Simulation summary

Formula & Symmetry & Case & Functional & Length of the most stretched Ga–O bond at 14% shear strain [angstrom] & Length of the most stretched Ga–O bond at 15.1% shear strain [angstrom] & Length of the most stretched Ga–O bond at 15.8% shear strain [angstrom] & Length of the most stretched Ga–O bond at 16.2% shear strain [angstrom] & Length of the most stretched Ga–O bond at 16.6% shear strain [angstrom] & Length of the most stretched Ga–O bond at 17.5% shear strain [angstrom] \\
\hline
gallium(III) oxide (Ga2O3) & No. 167 & corundum-type, under pure shear stress along [2-1-10] on (0001) & r2SCAN & 2.351 & 2.360 & 2.353 & 2.347 & 2.339 & 2.159 \\